Simulation summary

Q: What does ωB97M-V/SMD//B3LYP-D4 give for neutral Ga–As bond hydrolysis in Ga(OH)2(H2O)–AsH2 (GaAs cluster model) in water (model with 3 extra explicit waters, bond hydrolysis in pure water) (remark: this method missed its lab check; no saddle was found, so a constrained structure stands in for it; includes the metal's uptake of water; the metal may hold too few waters)?
A: The electronic energy of the second transition state relative to the separated reactants (Ga-As breaks) is 56.0 kJ/mol.

Task: estimate the ωB97M-V/SMD//B3LYP-D4 result for Ge(GeH3)2F-H oxidation at the Ge-H bond (Ge cluster model, oxidant: HO2⁻, solvent: water) (reactants plus 3 explicit H2O, etchant conc. 1 M, multistep oxidative route) (remark: this method missed its lab check; probably too high, as this functional overestimates saddles with a long O-O bond).
Answer: electronic energy of the second transition state relative to the separated reactants (H-O forms, Ge-H breaks, O-O breaks and H transfer) 54.4 kJ/mol

Q: What does ωB97M-V/SMD//B3LYP-D4 give for the Ge(OSiH3)(SiH3)2-SiH3 + H2O2 reaction in water (Ge–Si bond oxidation, cluster model of SiGe under native oxide) (reactants plus 3 explicit H2O, etchant conc. 1 M, multistep oxidative route) (remark: this method missed its lab check; no saddle was found, so a constrained structure stands in for it)?
A: The electronic energy of the second transition state relative to the separated reactants (Ge-Si breaks) is 21.2 kJ/mol.

Q: What does ωB97M-V/SMD//B3LYP-D4 give for the oxidation of the Si–C bond in Si(OH)3-CH3 (a cluster model of a low-k organosilicate dielectric) by aqueous H2O2 (reactants plus 3 explicit H2O, etchant conc. 1 M, multistep oxidative route) (remark: this method missed its lab check; probably too high, as this functional overestimates saddles with a long O-O bond)?
A: The electronic energy of the second transition state relative to the separated reactants (C-O forms, Si-C breaks and O-O breaks) is 113.7 kJ/mol.

Q: What does ωB97M-V/SMD//B3LYP-D4 give for the aqueous cleavage of the Si-Si bond of SiH3-SiH3 (a cluster model of silicon) by HO2⁻ (keeping its O-O bond) (3 further explicit waters, etchant at 1 mol/L, associative path) (remark: this method missed its lab check; no saddle was found, so a constrained structure stands in for it)?
A: The electronic energy of the second transition state relative to the separated reactants (Si-Si breaks) is 5.9 kJ/mol.

Q: What does ωB97M-V/SMD//B3LYP-D4 give for HF2⁻ attack on a SiH2(GeH3)-GeH3 cluster representing SiGe with Si–Ge bond rupture in aqueous medium (3 extra explicit H2O, [etchant] = 1 M, associative pathway) (remark: this method missed its lab check; no saddle was found, so a constrained structure stands in for it)?
A: The electronic energy of the second transition state relative to the separated reactants (Si-Ge breaks) is 25.9 kJ/mol.

Q: What does ωB97M-V/SMD//B3LYP-D4 give for aqueous-phase Ge–H bond breaking by F⁻ attack on a GeH(GeH3)(OH)–H cluster representing germanium (3 extra explicit H2O, [etchant] = 1 M, associative pathway) (remark: this method missed its lab check; no saddle was found, so a constrained structure stands in for it)?
A: The electronic energy of the second transition state relative to the separated reactants (Ge-H breaks) is 87.8 kJ/mol.

Task: estimate the ωB97M-V/SMD//B3LYP-D4 result for aq. H2O2 oxidation of Ga(OH)2(H2O)-AsH2 (Ga-As bond, GaAs cluster model) (1 further explicit water, etchant at 1 mol/L, multistep oxidation) (remark: this method missed its lab check; no saddle was found, so a constrained structure stands in for it; includes the metal's uptake of water; the metal may hold too few waters).
Answer: electronic energy of the second transition state relative to the separated reactants (Ga-As breaks) -277.5 kJ/mol

Task: estimate the ωB97M-V/SMD//B3LYP-D4 result for the aqueous oxidation of the Si-C bond of Si(OH)3-CH3 (a cluster model of a low-k organosilicate) by H2SO5 (3 further explicit waters, etchant at 1 mol/L, its parts already together, multistep oxidation) (remark: this method missed its lab check; probably too high, as this functional overestimates saddles with a long O-O bond).
Answer: electronic energy of the second transition state relative to the separated reactants (C-O forms, Si-C breaks, O-O breaks and 2 H transfers) 96.9 kJ/mol

Q: What does ωB97M-V/SMD//B3LYP-D4 give for Si-Si scission by HF(aq) (Si model cluster: Si(SiH3)2F-SiH3) (3 extra explicit H2O, [etchant] = 1 M, associative pathway) (remark: this method missed its lab check; the vibrations don't confirm a saddle)?
A: The electronic energy of the second transition state relative to the separated reactants (Si-Si breaks and H transfer) is 44.4 kJ/mol.

Task: estimate the ωB97M-V/SMD//B3LYP-D4 result for oxidation by aqueous peracetic acid (PAA) of the Ge–Ge bond in germanium modeled as a GeH2F–GeH3 cluster (reactants plus 3 explicit H2O, etchant conc. 1 M, multistep oxidative route) (remark: this method missed its lab check; probably too high, as this functional overestimates saddles with a long O-O bond).
Answer: electronic energy of the second transition state relative to the separated reactants (Ge-O forms, Ge-Ge breaks, O-O breaks and 2 H transfers) 75.8 kJ/mol

Q: What does ωB97M-V/SMD//B3LYP-D4 give for the aqueous oxidation of the Si-C bond of Si(OSiH3)3-CH3 (a cluster model of a low-k organosilicate) by HO2⁻ (reactants plus 3 explicit H2O, etchant conc. 1 M, multistep oxidative route) (remark: this method missed its lab check; probably too high, as this functional overestimates saddles with a long O-O bond)?
A: The electronic energy of the second transition state relative to the separated reactants (C-O forms, Si-C breaks and O-O breaks) is 59.0 kJ/mol.